First-principles data

SbTiNbO6 (P-1) ((001) biaxial strain, ε = +1%) was studied in GLLB-SC, where its calculated smallest valence-to-conduction band gap at the same k-point equals 3.595 eV. Pb3Ge5 (P3m1) was studied in SCAN (remark: doubtful: it includes the strain energy of another functional's geometry), where its ΔHf equals 0.22 eV atom⁻¹. Within SevenNet-0 (machine-learned potential), ZnHgCd2Te4 (P3m1) is found to have a bulk elastic modulus of 35 GPa. Within DFT-PBEsol, a two-dimensional structure of MoSeTe (uniaxial strain εyy = +1.5%, y in-plane and ⊥ shortest lattice vector) is found to have a calculated smallest valence-to-conduction band gap at the same k-point of 1.231 eV. Zn2SnSiO6 (R3) (+1.6% biaxial strain in the (0001) plane) was studied in DFT-PBEsol, where its harmonic average of the effective mass of holes over crystal directions equals 2.333 m_e, its E(ε) − E(0) equals 6.515 meV per atom and its mean in-plane stress σ∥ (positive = tensile) equals 6.600 GPa. α-cadmium sulfate was studied in DFT-PBEsol (remark: doubtful), where its harmonic average of the effective mass of holes over crystal directions equals 6.092 m_e. Zn2MgS2Se (Imm2) was studied in GLLB-SC, where its electron effective mass equals 0.21 m_e. RbPbBr3 (Pm-3m) (on the lattice of RbCdBr3) was studied in WC (remark: doubtful: the gap is so narrow that the bands may be inverted), where its electron effective mass equals 0.06 m_e. Sn4S2SeTe (C2/m) was studied in DFT-PBE, where its volume equals 27.8 Å³ per atom. Within DFT-PBEsol, MgZnSe2 (R3m) (at 3 GPa) (remark: without LO-TO splitting) is found to have a highest phonon wavenumber at q = 0 (without LO–TO splitting) of 318 1/cm. Within GFN1-xTB (tight binding), Ge2Si (P3m1) (uniaxial [11-20] strain of +0.75%) is found to have an E(ε) − E(0) of 0.398 meV per atom and a tension-positive uniaxial stress of 0.745 GPa. Within SevenNet-l3i5 (machine-learned potential), SrAl2ZrO6 (P4/mmm) is found to have an elastic constant C44 of 122.6 GPa. B2NP (R3m) (uniaxial [0001] strain of +2.4%) was studied in DFT-PBEsol, where its ⟨ε⊥⟩ equals -0.357 %. Ta3SiC4 (P-43m) (uniaxial [001] strain of +2%) was studied in rev-vdW-DF2, where its density of states N(E) averaged over approximately EF ± 0.2 eV equals 0.557 states/eV per atom. Within SevenNet-l3i5 (machine-learned potential), Sn8PdNi (C222) is found to have a ΔHf of -0.17 eV atom⁻¹. Ni3Hf (R-3m) was studied in PET-OMat-S (machine-learned potential), where its volume equals 12.8 Å³ per atom.